- BeH3BO4 (P1): r²SCAN+rVV10 volumetric mass density 2.35 g/cm3, decomposition energy (negative if stable) 51 meV/atom, cohesive energy (E_coh) 5.08 eV/atom
- CoHfScAs2 (R3m): r²SCAN volumetric mass density 7.93 g/cm3, decomposition energy (negative if stable) 72 meV/atom, cohesive energy (E_coh) 5.23 eV/atom, electronic density of states at the Fermi level N(EF) 0.03 per eV per atom
- trimanganese diphosphide (P-4m2): r²SCAN volumetric mass density 4.11 g/cm3, cohesive energy (E_coh) 3.81 eV/atom [experimental value: Mn3P2 (phase not stated): density 5.12 g/cm³ (291 K)]
- dibarium ferrite (Cm): r²SCAN volumetric mass density 5.35 g/cm3, decomposition energy (negative if stable) 6 meV/atom, cohesive energy (E_coh) 5.39 eV/atom
- Tl3Ge2F11 (P-1): r²SCAN volumetric mass density 6.33 g/cm3, decomposition energy (negative if stable) 20 meV/atom, cohesive energy (E_coh) 3.94 eV/atom
- Ba2H2O (P-3m1): r²SCAN+rVV10 volumetric mass density 4.84 g/cm3, decomposition energy (negative if stable) 75 meV/atom, cohesive energy (E_coh) 3.85 eV/atom
- Os6GaB3 (P-6m2), no spin: r²SCAN volumetric mass density 17.45 g/cm3, cohesive energy (E_coh) 7.16 eV/atom, electronic density of states at the Fermi level N(EF) 0.26 per eV per atom
- hexagonal chromium disilicide: GGA-PBE volumetric mass density 5.04 g/cm3, decomposition energy (negative if stable) 13 meV/atom, cohesive energy (E_coh) 4.77 eV/atom [experimental value: density 4910 kg/m³ (C40)]